DFT results

| Crystal | Symmetry | Case | Theory | Remark | Result |
|---|---|---|---|---|---|
| HfV2WO10 | P4 | neutral O vacancy (next to 1 V), 28-atom cell | PBEsol | - | net μ_spin per cell 2 Bohr magnetons; maximum spin magnetic moment on a single atom 0.644 Bohr magnetons |
| WRu3 | I4/mmm | (100) face, film thickness 9.5 Å | AM05 | doubtful: it includes the strain energy of another functional's geometry | surface formation energy 3.6 J m-2 |
| H3OBr | R3m | chlorine incorporated on the oxygen sublattice (ClO), substitution level 1/9 | rVV10 | - | theoretical largest Eg near the Fermi energy 3.724 eV; theoretical occupied-unoccupied gap 0.000 eV |
| Sc3Ta2NbC6 | C2/m | (010) face, film thickness 14.3 Å | MS-PBEl | doubtful: it includes the strain energy of another functional's geometry | surface formation energy 3.0 J m-2 |
| Mg8Pt2Bi3 | Cmmm | - | PBEsol | without LO-TO splitting | highest Γ-point phonon frequency 292 1/cm |
| Ge2As2Te5 | P-3m1 | cadmium incorporated on the germanium sublattice (CdGe), substitution level 1/8 | SCAN | - | theoretical largest Eg near the Fermi energy 0.468 eV; theoretical occupied-unoccupied gap 0.468 eV |
| FrLiMgTe2 | I-4m2 | neutral magnesium on the lithium site (MgLi), relative to the pure elements, supercell of 25 atoms | r2SCAN | - | ΔEf 2.1 eV |
| GaGe2Sb | I-42d | - | SG4 | - | ΔEf 0.1 eV/atom |
| PbCd3Se2Te2 | Pmm2 | - | WC | - | electron band mass 0.21 m_0 |
| Cs2GeAs2 | Ibam | barium incorporated on the cesium sublattice (BaCs), 12.5% Ba substitution | r2SCAN | doubtful: the cells may be in different spin or electronic states, so their differences needn't come from the stated change | theoretical largest Eg near the Fermi energy 0.732 eV |
| CoNi3Ge2Si2 | Amm2 | platinum incorporated on the cobalt sublattice (PtCo), substitution level 1/4 | LDA | doubtful: it includes the strain energy of another functional's geometry | substitution energy E_sub 0.0 eV |
| zircon-type ScVO4 | I4_1/amd | iron incorporated on the vanadium sublattice (Fe_{V}), 25% Fe substitution | TASK | - | net μ_spin per cell 3 Bohr magnetons; maximum spin magnetic moment on a single atom 2.509 Bohr magnetons |
| Mn2Ga2Si | P-3m1 | (10-10) face, film thickness 10.4 Å | rMS-RPBEl | - | electron work function 4.2 eV |
| Sc4CuC2Sb | P-6m2 | gallium incorporated on the antimony sublattice (GaSb), substitution level 1/4 | PBEsol | - | electronic density of states near the Fermi level (within about 0.4 eV) 0.490 states/eV per atom |
| Cr3Pd2 | I4/mmm | (110) face, film thickness 5.9 Å | MS-B86bl | doubtful: the cells may be in different spin or electronic states, so their differences needn't come from the stated change | electron work function 4.3 eV |
| Pd3Sn | I4/mmm | (100) face, film thickness 6.1 Å | HSEsol | doubtful | electron work function 4.7 eV |
| Y2PdPtAs2 | Pmc2_1 | - | r2SCAN | - | density ρ 8.658 g/cm^3; nearest-neighbor distance averaged over all atoms 2.666 Å; a-axis lattice constant 4.291 Å; b lattice parameter 7.402 Å; lattice parameter c 7.598 Å; average distance between Pt and its 3 nearest neighbours 2.489 Å |
| CaZnAs | C2/m | - | HSE06 | - | ΔEf -0.8 eV/atom |
| Hf2Ti2Se7Te | Pm | sheet, 2 layers | rVV10 | - | cleavage energy Ecl 0.4 J m-2 |
| Ca3PdNi | P2_1/m | (010) face, film thickness 4.2 Å | r2SCAN | - | electron work function 2.7 eV |
| B4P3As | P3m1 | neutral boron vacancy (VB) (site 3 of 4), relative to the pure elements, supercell of 32 atoms | PET-OMat-S (machine-learned potential) | - | ΔEf 1.9 eV |
| Ba4Mg5La | P4/mmm | (110) face, film thickness 11.8 Å | r²SCAN+SOC | doubtful | electronic density of states near the Fermi level (within about 0.2 eV) 1.130 states/eV per atom |
| CsVI3 | P6_3/mmc | (10-10) face, film thickness 13.8 Å | PBEsol+U | not the ground state | maximum spin magnetic moment on a single atom 2.718 Bohr magnetons |
| YPd2Sn | P6_3/mmc | neutral tin on the yttrium site (SnY), calculated in a cell of 32 atoms | HSE06 | - | electronic density of states near the Fermi level (within about 0.4 eV) 0.332 states/eV per atom |
| Zr3CAs | Cmcm | (110) face, film thickness 6.6 Å | PBEsol | - | theoretical bandgap 0.0 eV |
| GaPbIO6 | P312 | (11-20) face, film thickness 5.2 Å | BLYP | doubtful: it includes the strain energy of another functional's geometry | surface formation energy 0.7 J m-2 |
| CaNi2Cu4 | I4/mmm | (101) face, film thickness 7.6 Å | HSE06 | - | electronic density of states near the Fermi level (within about 0.2 eV) 0.345 states/eV per atom |
| V4C3 | Cmmm | neutral vanadium vacancy (Vac_{V}) (5-fold site), vanadium-rich, 28 atoms/cell | HSE06 | doubtful: it includes the strain energy of another functional's geometry | ΔEf 5.2 eV |
| Mg2Si2PAs3 | C2 | indium incorporated on the magnesium sublattice (InMg), substitution level 1/8 | v2-sregTM | - | theoretical largest Eg near the Fermi energy 1.211 eV; theoretical occupied-unoccupied gap 0.000 eV |
| BeHg4Te5 | - | (010) film, about 9 Å thick (on the ordered crystal's own axes) | GAM | - | EA 3.9 eV |
| RuRh4Pt4 | I4/mmm | - | r2SCAN | - | a-axis lattice constant 8.205 Å; lattice parameter c 3.848 Å; density ρ 16.58 g/cm^3; nearest-neighbor distance averaged over all atoms 2.667 Å; minimum distance between any two atoms 2.645 Å |
| Ca2Pt4Zn3Ga | P-4m2 | neutral gallium on the platinum site (GaPt) (site 1 of 3), calculated in a cell of 30 atoms | PBEsol | - | electronic density of states near the Fermi level (within about 0.4 eV) 0.376 states/eV per atom |